At the harmonic transition-state theory on optB88-vdW//rev-vdW-DF2 level, the C2H5* → CH3CH* + H* step on the Si-terminated IrSi(011) slab (axes b < a < c) (remark: the same calculation in rev-vdW-DF2 missed its lab check on barriers) shows a log10 of the forward rate constant in s⁻¹ (200 °C) of 1.8, a log10 of the forward rate constant in s⁻¹ (300 °C) of 3.7, a log10 of the forward rate constant in s⁻¹ (400 °C) of 5.0 and a log10 of the backward rate constant in s⁻¹ (300 °C, per site at unit coverages) of 9.5. According to ωB97M-V//ωB97X-D3(BJ), gaseous ZnCl2(AsH3) (name: (arsine)dichlorozinc) (remark: DFT may falsely share the charge between the ion's pieces) has a change in the cation's energy on relaxing from the neutral's geometry (the cation is in loosely held pieces) of -0.98 eV. At the r²SCAN level, an N dangling bond (backed by two Si) with O in place of the N near the interface of Si3N4 on Si(001) (0.6 Å into the amorphous Si3N4 from interface 2) (remark: one site in one model; not checked against measurements) shows a passivation reaction energy (negative if exothermic) exchanging atoms with O2 molecules and N2 molecules (Fermi level at mid-gap of Si) of -3.79 eV. At the r2SCAN-D4//ωB97X-D3(BJ) level, the gas-phase dissociative electron attachment e⁻ + GeH(NH2)3 → GeH(NH2)2⁻ + NH2 (remark: not checked against measurements) shows a thermochemical threshold energy at 0 K of 2.13 eV. At the HSE06 ΔSCF on r2SCAN geometries level, an O atom (neighbours In at 2.07 Å (which has 6 O), In at 2.07 Å (6 O), In at 2.15 Å (6 O)) in amorphous In-Zn oxide (In:Zn = 5:1) (defect-free, quenched sample 2) (remark: not checked against measurements; a learned potential made the glass) shows a core-level O 1s binding-energy shift (relative to its element's mean in the defect-free film) of -0.21 eV. At the RPBE level, Si-doped Ir Σ5 (210)[001] symmetric tilt grain boundary (fcc) (solute coverage of one atom per 0.83 nm²) (remark: the same calculation in r2SCAN missed its lab check) shows a segregation energy from a substitutional site in bulk Ir (negative if bound) (most stable site) of -1.21 eV. According to HSE, 12.5 cat.% Y + 6.25 cat.% Si co-doped tetragonal HfO2 (P42/nmc) with compensating O vacancies on 3.12% of O sites (zero pressure, one Hf26Y4Si2O62 SQS) (remark: not checked against measurements; the tetragonal cell is distorted, and is tetragonal only on average; the cell is held, and may deform if free) has a mean optical permittivity of 4.23. At the r²SCAN level, an In atom (bonded to 5 O; to 6 O without the defect; 3.83 Å from the defect) at interstitial H (charge -1; as H on metal; nearest metals Ga at 1.6 Å, In at 1.9 Å, Ga at 2.7 Å, Zn at 3.1 Å and Ga at 3.2 Å) in amorphous phase of In-Ga-Zn-O with 2:2:1 cation stoichiometry (remark: not checked against measurements; a learned potential made the glass; usually not the lowest form at this charge; without the cell's charged background, about 0.2 eV higher per unit of positive charge; with the core hole its sign may differ) shows an initial-state In 1s binding-energy shift (relative to its element's mean in the defect-free film) of 0.42 eV and an initial-state In 1s binding-energy shift (relative to the same atom without the defect) of 0.17 eV. According to r2SCAN+rVV10, the reaction Si-Si + H2O → Si-OH + H-Si of one molecule with one Si-Si bond in a-Si:H with 10 at.% H (H12Si108 model) (for a typical Si–Si bond of 2.34 Å, with 4 Si neighbors on the attacked atom and 4 on the leaving atom, whose other bonds make angles of 106°, 106° and 109° with this bond) (remark: a learned potential made the glass; some cells of the glass have a lower form) has a zero-point correction to the energy of the molecule beside the bond before it reacts (relative to the free gas and the empty glass) of 0.06 eV. At the harmonic transition-state theory on rev-vdW-DF2 level, the reaction Ru(acac)2(CO)2* → Ru(acac)2(CO)* + CO* on Al-terminated RuAl(100) precovered with 1.9 acac per nm² (1.61 nm² cell, acac: acetylacetonate) (remark: this method missed its lab check on clean surfaces' barriers; the barrier may be too high, as the path starts above the reactants' lowest state; the saddle has no imaginary mode on a rigid slab; any barrier to entering the layer is left out; may be too fast, as any rise to the separated fragments isn't counted) shows a log10 of the reaction probability per collision from the gas (300 °C, if the layer doesn't block it) of 0.0. At the r²SCAN level, an O atom (bonded to 4 In; 3.37 Å from the defect) at interstitial H (charge +1; as a hydroxyl; nearest metals In at 2.6 Å, In at 2.8 Å, In at 2.9 Å, In at 3.2 Å and In at 3.3 Å) in amorphous In2O3 (a-In2O3) (remark: not checked against measurements; a learned potential made the glass; without the cell's charged background, about 0.2 eV higher per unit of positive charge; with the core hole its sign may differ) shows an initial-state O 1s binding-energy shift (relative to its element's mean in the defect-free film) of 0.40 eV and an initial-state O 1s binding-energy shift (relative to the same atom without the defect) of 0.07 eV. According to HSE06 on r2SCAN geometries, an O atom (neighbours Zn at 2.00 Å (which has 4 O), Zn at 2.06 Å (5 O), Zn at 2.12 Å (4 O), In at 2.17 Å (6 O); 3.56 Å from the defect) at an O vacancy holding one H (charge 0; as H on metal; the missing O was bonded to 1 In, 1 Ga and 2 Zn; nearest metals Ga at 1.9 Å, Zn at 2.0 Å, In at 2.2 Å, Zn at 2.7 Å and Ga at 3.5 Å) in InGaZnO4 (amorphous, low density, 5.53 g/cm³) (remark: not checked against measurements; a learned potential made the glass; it may ionize in a larger cell; this form is never the stable one in HSE06) has an isotropic ¹⁷O hyperfine coupling of -99.0 MHz, a principal ¹⁷O hyperfine value (smallest in size) of -89.0 MHz, a principal ¹⁷O hyperfine value (middle in size) of -90.0 MHz and a principal ¹⁷O hyperfine value (largest in size) of -119 MHz. According to r²SCAN, Tl substituting for Au at the Σ7 (321)[-111] symmetric tilt grain boundary in fcc Au (one Tl atom per 0.32 nm² of GB area, tension normal to the GB at 0 K, lateral lattice parameters fixed, 44-site bicrystal, minimum width 5.1 Å, GB spacing 12 Å) (remark: not checked against measurements) has a last normal stress before it first gives way of 4.4 GPa. According to GGA-PBEsol, GaAs (gallium(III) arsenide) in F-43m (pure shear stress on the (111) plane in the [-1-12] direction) (remark: the same calculation in r2SCAN missed its lab check) has an ideal shear strength (first peak of the true stress) of 8.85 GPa. At the HSE06+D3(BJ)//r2SCAN+rVV10 level, In 4-atom cluster on dimerized Si(100)-(2×1) carrying a single H on every dimer atom (putative global minimum, unreacted with the surface) (remark: the same calculation in r2SCAN+rVV10 missed its lab check; rests on an intact structure that is metastable against reacting with the surface; the program warned about an electronic state; the flat form isn't level) shows a binding energy per atom against isolated adatoms (positive if bound) of 0.34 eV, a binding energy per atom against free atoms (positive if bound) of 1.67 eV and an energy to split into adsorbed clusters of 2 and 2 atoms of 0.83 eV. According to r2SCAN+rVV10, HfCl4 adsorbed on a full inhibitor layer of (dimethylamino)trimethylsilane (bound by SiMe3(NMe2) + H* → SiC3H9* + C2H7N; 3.4 per nm²), less one molecule per cell, on amorphous TiO2 surface with an OH density of 4.1 nm⁻² (1.46 nm² supercell) (remark: not checked against measurements; includes a rearrangement of the surface; one patch of a glass that a learned potential made) has a molecular adsorption energy (negative if bound) of -1.81 eV. At the LDA level, the tetragonal (P42/nmc) phase of HfO2 doped with Al on 6.25% of cation sites, with 1.56% of the O sites vacant for charge compensation (in-plane cell vectors of the polar phase's (111) plane scaled by -1% biaxial strain, own orientation of lowest energy, one special quasi-random Hf30Al2O63 cell) (remark: not checked against measurements; the tetragonal cell is distorted, and is tetragonal only on average) shows a mean optical permittivity of 5.03. According to ωB97M(2)//PBE0-D3(BJ), the gas-phase reaction GaMe2(OSiMe3) → GaMe2 + OSiMe3 (remark: not checked against measurements) has a bond dissociation enthalpy at 298 K of 480.2 kJ/mol. According to r²SCAN, an O atom (bonded to 2 In and 1 Ga; 3.48 Å from the defect) at interstitial H (charge -1; as a hydroxyl; nearest metals Ga at 2.5 Å, Ga at 2.5 Å, In at 2.5 Å, In at 2.6 Å and In at 2.7 Å) in amorphous In-Ga-O with In:Ga = 3:1 (remark: not checked against measurements; a learned potential made the glass; metals trap two of the electrons, and in HSE06 such forms are almost never as stable as charge +1; without the cell's charged background, about 0.2 eV higher per unit of positive charge; with the core hole its sign may differ) has an initial-state O 1s binding-energy shift (relative to its element's mean in the defect-free film) of -0.28 eV and an initial-state O 1s binding-energy shift (relative to the same atom without the defect) of 0.04 eV. At the harmonic transition-state theory on r2SCAN+rVV10//rev-vdW-DF2 level, the reaction Al(Me-amd)Cl2* → Al(Me-amd)Cl* + Cl* on Al-terminated θ-CuAl2(001) (Me-amd: N,N'-dimethylacetamidinate) (remark: the same calculation in rev-vdW-DF2 missed its lab check on barriers) shows a log10 of the forward rate constant in s⁻¹ (200 °C) of 9.7, a log10 of the forward rate constant in s⁻¹ (300 °C) of 10.3, a log10 of the forward rate constant in s⁻¹ (400 °C) of 10.7, a log10 of the backward rate constant in s⁻¹ (300 °C, per site at unit coverages) of 10.8 and a log10 of the reaction probability per collision from the gas (300 °C) of 0.0. According to rev-vdW-DF2, the CHC(O)O/Ru(10-11) adsorption system (remark: this method missed its lab check) has a formation energy (against CH4(g), H2O(g) and H2(g)) of 2.08 eV. At the r2SCAN-D4/SMD//B3LYP-D4 level, Si–O bond cleavage in SiF3-OSiH3 (a cluster model of SiO2) by H3PO4 together with H3O⁺ in aqueous solution (extra explicit H2O: 3, etchant: 1 mol/L, preassociated, mechanism: associative) (remark: this method missed its lab check; the change with temperature is unreliable; rough, as its top isn't a saddle) shows a log10 of the Eyring rate per bond in s⁻¹ (80 °C, 1 mol/L of preassociated etchant) of 4.7 and a log10 of the Eyring rate per bond in s⁻¹ (160 °C, 1 mol/L of preassociated etchant) of 4.6. According to transition-state theory on r2SCAN+rVV10, a single Ru adatom on Ag(111) (remark: this method missed its lab check on barriers; only a scale, as the barrier is under 3 kT) has a rate per path of hopping in the easiest direction (25 °C) of 3.2e+11 s⁻¹, a rate per path of hopping in the easiest direction (100 °C) of 4.5e+11 s⁻¹, a rate per path of hopping in the easiest direction (250 °C) of 6.5e+11 s⁻¹ and a rate per path of hopping in the easiest direction (400 °C) of 8e+11 s⁻¹. According to HSE06 on r2SCAN+rVV10 geometries, the Ruddlesden–Popper (RP) compound Sr3Ti2O7 ((001) film clamped to the lattice of SrVO3, space group Ccce) (remark: not checked against measurements) has a calculated band gap of 3.62 eV. According to ωB97M-V//r2SCAN+rVV10, the reaction Si* + F* + Hdmae(g) → Si(dmae)* + HF(g) (dmae = 2-dimethylaminoethoxide) at a top Si atom (originally bonded to 3 O and 1 F) on α-cristobalite SiO2(101) with 4.9 F per nm² (1.63 nm² cell) (remark: not checked against measurements) has a reaction energy of the ligand's uptake of -0.16 eV. At the HSE06 ΔSCF level, an O atom (bonded to 2 Zr at 2.04 to 2.16 Å and 1 Hf at 2.07 Å; 2.4 Å from the defect's centre; 2.9 Å into the orthorhombic Hf0.5Zr0.5O2 from the interface) at an O vacancy (charge 0; 1.8 Å into the orthorhombic Hf0.5Zr0.5O2 from the interface) in a stack of orthorhombic Hf0.5Zr0.5O2(100) on amorphous SiO2 (remark: atoms' shifts narrowly missed their lab check; one small model of the interface; the alloy is an ordered stand-in) shows a core-level O 1s binding-energy shift (relative to the mean line inside the orthorhombic Hf0.5Zr0.5O2 without the defect) of -0.35 eV. At the unimolecular rate theory on ωB97M(2)//PBE0-D3(BJ) level, gaseous RuCp2 (10 Pa in N2 carrier gas at 100 Pa) (remark: the same calculation in ωB97M-V missed its lab check on main-group rates) shows a log10 of an upper bound on the total one-step unimolecular decomposition rate in s⁻¹ (100 °C) of -49.4, a log10 of an upper bound on the total one-step unimolecular decomposition rate in s⁻¹ (200 °C) of -35.1, a log10 of an upper bound on the total one-step unimolecular decomposition rate in s⁻¹ (300 °C) of -25.8 and a log10 of an upper bound on the total one-step unimolecular decomposition rate in s⁻¹ (400 °C) of -19.2. According to optB88-vdW on rev-vdW-DF2 geometries, an ordered monolayer of the phosphonic acid C12H27O3P (R-PO(OH)2 → RPO3H* + ½ H2, R = dodecyl) on pristine (0001) facet of Co (Γ = 4.76 molecules nm⁻², 1/cell) (remark: not checked against measurements; noisy by about 0.05 eV) has a work function of the uncoated surface of 5.24 eV. According to scalar-relativistic r2SCAN, an isolated pair of neutral Zn and Hf atoms (lowest electronic state found) has a highest occupied orbital energy (1.4 Å apart) of -4.27 eV, a highest occupied orbital energy (1.5 Å apart) of -4.21 eV, a highest occupied orbital energy (1.6 Å apart) of -3.98 eV, a highest occupied orbital energy (1.8 Å apart) of -3.66 eV, a highest occupied orbital energy (2 Å apart) of -3.49 eV and a highest occupied orbital energy (2.2 Å apart) of -4.36 eV. According to r2SCAN+rVV10, a C atom (bonded to 3 F and C; 2.7 Å above the adsorbate-free surface's top heavy atom) of intact adsorbed hexafluoroacetylacetone (enol) on clean CoSi2(111) with the surface stacking sequence Si/Co/Si (adsorbed at an areal density of 0.91/nm²) has a shortest bond length C-F of 1.34 Å, a longest bond length C-F of 1.35 Å and a bond length C-C of 1.52 Å. At the HSE06 (relaxed in HSE06) level, the molecular H2 interstitial defect in amorphous InGaO (In/Ga = 1/2) (mean across sites adjacent to voids) (remark: a learned potential made the glass; not checked against measurements) shows a lowest single-hop barrier (charge 0, from H2 to one H on metal and a hydroxyl) of 0.71 eV and a lowest single-hop barrier (charge 0, H2 moves to another place) of 1.02 eV. At the r2SCAN + SOC + Boltzmann transport with a constant mean free path level, Zr3Hg in Pm-3n (r2SCAN structure) (remark: the same calculation in r2SCAN missed its lab check) shows an ordinary weak-field Hall coefficient at 295 K (negative if electron-like) of 2.77 ×10⁻¹⁰ m³/C.